Computed values

## BiLaO3 in R3c
r²SCAN results
largest e_33 over all crystal orientations: 2.54 C/m²
d_33,max: 84.4 pC/N
highest longitudinal piezoelectric g constant: 186.2 mV m/N
largest shear component of the piezoelectric tensor d_ij: 157.1 pC/N
hydrostatic piezoelectric coefficient d_h: 21.7 pC/N
max. k_t²: 31.2 %